melt-quenched amorphous antimony-tellurium-selenium (40 at.% Sb, 28 at.% Te and 32 at.% Se) by r²SCAN+rVV10 (remark: a learned potential made the glass) => specific heat capacity in the harmonic approximation at 500 K 0.225 J/(g K), specific heat capacity in the harmonic approximation at 600 K 0.226 J/(g K)
melt-quenched amorphous Si-Al-O (cation ratio Si:Al = 72:28) by r²SCAN+rVV10 (remark: a learned potential made the glass) => specific heat capacity in the harmonic approximation at 500 K 0.981 J/(g K), specific heat capacity in the harmonic approximation at 600 K 1.04 J/(g K)
amorphous Si44Ta32Zr24 oxide by r²SCAN+rVV10 (remark: a learned potential made the glass) => specific heat capacity in the harmonic approximation at 500 K 0.523 J/(g K), specific heat capacity in the harmonic approximation at 600 K 0.548 J/(g K)
melt-quenched amorphous germanium-antimony-selenium (7 at.% Ge, 12 at.% Sb and 81 at.% Se) by r²SCAN+rVV10 (remark: a learned potential made the glass) => specific heat capacity in the harmonic approximation at 500 K 0.293 J/(g K), specific heat capacity in the harmonic approximation at 600 K 0.295 J/(g K)